Simulation summary

formula & space group & system & theory & remark & result \\
\hline
aminated monoclinic HfO₂(001) with 3.8 bridging NH₂ and 3.8 bridging OH per nm² & - & band of the bend of OH bonded to three Hf (mixed with the twist of NH2 bonded to two Hf; the lower in wavenumber of 2 such; one mode per cell) at the reacting site after the step N-H* + HfCl4 → N-HfCl3* + HCl, 1.1 nm² cell & PBEsol & not checked against measurements; the product may have lower forms & out-of-plane IR intensity per cell 1.4 km/mol \\
gas-phase Cp protonolysis RuEtCp(CO)2 + CH₃CH₂OH → Ru(CH₃CH₂O)(C₂H₅)(CO)₂ + CpH & - & - & PBE0-D3(BJ)//ωB97X-D3(BJ) & the same calculation in ωB97M-V missed its lab check on activation energies; the saddle lies below the separated products & Δ‡H at 298 K (singlet PES, referenced to separated reactants) 109.7 kJ/mol \\
ordered Hf₀.₅Zr₀.₅O₂ & Pc & carbon on the oxygen site neighboring scandium on the hafnium site, polar orthorhombic phase, Hf and Zr in alternate (001) planes, charge 0, spin 1/2, on the O site with 2 Hf and 1 Zr at a mean 2.11 Å, about C1 symmetry, nucleus: O with 2 Hf at 2.13 to 2.18 Å and 2 Zr at 2.16 to 2.28 Å, 4.39 Å from the atom with the most spin & PBEsol on HSE06 geometries & this charge is never the stable one & ¹⁷O A_iso -8.53 MHz; anisotropic part b of the ¹⁷O hyperfine interaction (A∥ = a_iso + 2b) -3.55 MHz; oxygen-17 quadrupole coupling constant (QCC) -1.23 MHz; spin-up minus spin-down electron count in the atom's Voronoi cell 0.022 electrons \\
amorphous InGaZnO₄ bearing OH, reconstructed and then loaded with 5.2 HF per square nanometre & - & recoil ejection of ZnF from the surface, kick along the outward normal to the group ZnF as a whole with ligands that it shared with its neighbours, which has 3 Zn-O, 1 Zn-F and 1 F-Zn bonds to the surface and whose Zn lies 3.80 Å below the highest atom, 1.16 nm² cell at 0 K, one trajectory after a recoil of 10.98 eV, the departing fragment being the kicked atoms with any ligands that hung on them, less any that have broken away & r²SCAN molecular dynamics & may be off, as the trajectory didn't conserve energy well; a learned potential made the glass & upward displacement of the departing fragment at t = 101.79 fs 3.52 angstrom; upward displacement of the departing fragment at t = 124.11 fs 4.01 angstrom; upward displacement of the departing fragment at t = 148.11 fs 4.51 angstrom; upward displacement of the departing fragment at t = 179.61 fs 5.02 angstrom; upward displacement of the departing fragment at t = 212.39 fs 5.51 angstrom; upward displacement of the departing fragment at t = 263.39 fs 6.01 angstrom \\
Ta(NH₂)I₄(ads) → Ta(NH₂)I₃(ads) + I(ads) on ε-TaN(101̄1) (N termination) & - & - & rev-vdW-DF2 & - & transition-state imaginary-mode wavenumber with immobile slab atoms, sign dropped 40 cm⁻¹; ZPE correction to Ea,fwd 0.00 eV \\
La₂O₃(0001) (hexagonal, hydroxylated, 10.0 OH/nm²) & - & Si atom (in H2ISi; bonded to 2 H and I, and to O of the surface) of reacted SiH2I2 (split into H2ISi (on O) and I (on La)), coverage 0.83 per nm² & r²SCAN+rVV10 & one of several forms of this termination; the surface is metastable, as it has a lower form; other products may be lower & minimum bond distance r_min(Si–H) 1.48 angstrom; longest Si-H bond distance 1.49 angstrom; d(Si–I) 2.51 angstrom; Si–O bond length to the surface 1.60 angstrom; height above the topmost non-hydrogen atom of the adsorbate-free surface 1.5 angstrom \\
dangling bond on a C atom bonded to three C, near the interface of SiO₂ on diamond(111) & - & 0.9 Å into the diamond from interface 2 & r²SCAN & one site in one model; the same calculation in HSE06 failed its lab check on Si and SiC & transition level above valence band of diamond (0/-1) 2.66 eV \\
AlHCl₂ adsorbed on the Al-terminated NiAl(100) surface & - & - & RPBE//rev-vdW-DF2 & the same calculation in rev-vdW-DF2 missed its lab check on binding energies & harmonic Gibbs free energy of adsorption at 10 Pa and 200 °C -0.48 eV; harmonic Gibbs free energy of adsorption at 10 Pa and 300 °C -0.23 eV; harmonic Gibbs free energy of adsorption at 10 Pa and 400 °C 0.03 eV \\
HfSiO4 & I41/amd & Al on Si's site next to Al on Si's site, charge 0, atom: Hf with 7 O at 2.04 to 2.19 Å, 3.2 Å from the defect & r²SCAN ΔSCF & such values missed their lab check, which had only other elements; the frozen core may make Hf's shifts 10 to 20% too large & Hf 4f core-level shift relative to the perfect crystal 0.05 eV; initial-state contribution to the Hf 4f core-level shift relative to the perfect crystal 0.02 eV; screening contribution to the Hf 4f binding-energy shift with respect to the pristine crystal 0.03 eV \\
reaction MoCp2Cl2(g) + H2O2(g) → Mo(s) + 5/3 CpH(g) + 5/3 CO(g) + 1/6 O2(g) + 2 HCl(g) & - & - & r²SCAN+rVV10//rev-vdW-DF2 & this method missed its lab check, putting depositions too far uphill & E_elec(products) − E_elec(reactants) 1.43 eV; Gibbs free energy change at 200 °C for gaseous reactants and products each at 1 bar -1.62 eV; Gibbs free energy change at 300 °C for gaseous reactants and products each at 1 bar -2.17 eV; Gibbs free energy change at 400 °C for gaseous reactants and products each at 1 bar -2.71 eV \\
Si₃H₈ adsorbed on Ni/Si-terminated NiSi(111) precovered with 1.9 Me-amd per nm² & - & 1.54 nm² cell, Me-amd: N,N'-dimethylacetamidinate & RPBE//rev-vdW-DF2 & the same calculation in rev-vdW-DF2 missed its lab check on clean surfaces; the layer rearranges into a higher form than its reference, and a lower one may exist; an adsorbed state may be short-lived; it may split as it lands; the search may have missed a lower arrangement of the layer; the clean surface's cell may differ in width & change in adsorption energy relative to the clean surface (positive = weaker binding) 0.02 eV \\
a free-standing (001) film of 4 cation layers cut from tetragonal (P42/nmc) ZrO2 & - & indexed on a 3.6 × 3.6 × 5.2 Å cell, with 2 H2O taken up on each face per 26 Å² cell & one-shot HSE06 on r²SCAN+rVV10 orbitals and geometries & not checked against measurements; it may have no barrier to the lower form; sensitive to the arrangement of H; only metastable; the k-mesh can miss a band edge & χ (bulk CBM, two-surface average) 0.29 eV \\
the reaction SiHCl3* → SiHCl2* + Cl* on Si-terminated TaSi2(10-12) precovered with 7.9 CH3 per nm² & - & 1.53 nm² cell & rev-vdW-DF2 & the layer has a lower arrangement that the search missed; the barrier may be too high, as the path starts above the reactants' lowest state; the surface itself rearranges; the layer rearranges into a higher form than its reference, and a lower one may exist; the barrier may be too low, as DFT didn't follow the whole path & stretched Si-Cl bond length in the TS geometry (bond breaking) 3.03 angstrom; transition-state imaginary-mode wavenumber with immobile slab atoms, sign dropped 66 cm⁻¹; transition-state net Bader charge of the adsorbate -0.75 e; ZPE correction to Ea,fwd -0.07 eV \\
Re-doped 2H-MoS₂ (P63/mmc) with 4.17% of Mo sites substituted (7.7×10²⁰ cm⁻³) & - & bulk layered crystal, periodic array of neutral dopants, at the undoped r2SCAN+rVV10 lattice, no spin-orbit coupling & LAK on r²SCAN+rVV10 geometries & not checked against measurements; the sampled k-points may miss some valleys & EF − E_CBM of the pure host at equal electron concentration with a homogeneous compensating background charge 0.092 eV \\
V_N + 2H defect close to the interface of SiO₂ on the polar faces of GaN & - & 1.3 Å into the GaN from interface 1, the Ga face, (0001), of GaN against SiO2 & TASK & one site in one model; a metastable level in HSE06; the same calculation in HSE06 missed its lab check & Fermi level position above the GaN VBM where the stable charge state changes between 0 and -1 1.86 eV \\
hexafluorobutadiene adsorbed on fluorinated rutile SnO2(110), with 4.7 terminal F and 4.7 bridging F per nm² & - & coverage 0.78 per nm², intact & RPBE-D3//r²SCAN+rVV10 & not checked against measurements; the gap nearly closes, so it's sensitive to the cell and method; depends on the slab's thickness & E_ads (negative for stable adsorption) -0.67 eV \\
(0001) surface of β-Si₃N₄ bearing 6.0 NH₂ and 6.0 NH per square nanometer & - & band of the scissor of NH2 bonded to Hf and Si (3 modes per cell) at the reacting site after the step N-HfCl3* + N2H4 → N-HfCl2(NHNH2)* + HCl (earlier: HfCl4 binds at N-H and loses Cl as HCl), 1.5 nm² cell & PBEsol & not checked against measurements; the product may have lower forms & out-of-plane IR intensity per cell 40 km/mol \\
the aqueous cleavage of the Si-F bond of Si(OSiH3)3-F (a cluster model of fluorinated SiO2) by water (helped by H3PO4) & - & 3 further explicit waters, etchant at 1 mol/L, associative path & PBE0-D3(BJ)/SMD//B3LYP-D4 & this method missed its lab check & G(INT2, adduct) − G(separated reactants) at 25 °C 53.1 kJ/mol \\
Ta solute at the Σ9 (114)[11̄0] STGB in bcc W & - & substituting for W, 2.35 solute atoms per nm² & r²SCAN + Landauer transport & this method missed its lab check on pure metals' clean boundaries; may not be converged & impurity-induced excess boundary resistance (resistance × area) -0.060 fΩ m²; Sharvin-corrected specific resistance 1.27 fΩ m²; ⟨R⟩, average electron reflection probability 52.4 %; conductance per area from the Landauer formula 0.4140 ×10¹⁵ S/m² \\
gallium phosphide (GaP) & - & copper on the gallium site, charge -1, spin 1/2, about C1 symmetry, nucleus: Cu with 4 P at 2.29 to 2.30 Å, part of the defect and with the most spin & HSE06 & not checked against measurements; rough, as it's sensitive to the k-mesh & CQ(⁶³Cu) -58.0 MHz; EFG asymmetry parameter η 0.85 \\
Si dangling bond (backed by two Si and one Ge) with added NH2 near the interface of HfO2/SiO2 on Si0.75Ge0.25(001) strained to Si & - & 0.5 Å into the Si0.75Ge0.25 from interface 1, the upper (001) face of Si0.75Ge0.25 against SiO2 & HISS & one site in one model; the site was built around H, so may be tight; a lower structure may be missing; its depth differs with its charge; not checked against measurements & passivation reaction energy (negative = exothermic) with N₂ and H₂ molecules as reservoirs, EF at mid-gap of Si₀.₇₅Ge₀.₂₅ -2.60 eV; defect passivation reaction energy from NH₃ evolving 1/2 H₂, exothermic negative, EF at midgap of Si₀.₇₅Ge₀.₂₅ -1.37 eV \\
Ni interstitial in a-Y₂Si₂O₇ & - & charge 0, mean over cells & HSE06 on r²SCAN geometries & not checked against measurements; a learned potential made the glass; may be too low, as a lower state was found & Em for migration 10 Å away from the lowest-energy site 1.66 eV \\
pristine bixbyite In₂O₃(111) & - & etch step CCl4(g) → CCl3 (near the surface, with no covalent bond to it) + Cl (on 2 In), where the CCl3 is held as a cation (CCl4 breaking its C-Cl bond), 1.78 nm² cell & transition-state theory on r²SCAN+rVV10 & not checked against measurements & log10(r/s⁻¹) for barrier crossing per vacant site from the gas at 1 Torr and 250 °C 4.0; log10(r/s⁻¹) for barrier crossing per vacant site from the gas at 1 Torr and 600 °C 3.4; log10 of the rate constant in s⁻¹ for reaction from the adsorbed state at 25 °C 2.4; log10 of the rate constant in s⁻¹ for reaction from the adsorbed state at 250 °C 6.9; log10 of the rate constant in s⁻¹ for reaction from the adsorbed state at 600 °C 9.4 \\
cubic BAs & - & titanium interstitial, charge +1, 3 unpaired electrons, no free-carrier scattering, 1e20 defects/cm³ & HSE06 (partly with r²SCAN force constants) + T-matrix and Boltzmann transport & the same calculation in r2SCAN missed its lab check on dopants that give free carriers; leaves out scattering by the defect's spin or reorientation & κ_lat at 300 K with defect-induced IFC changes alone (defect mass set to zero) 146 W m⁻¹ K⁻¹ \\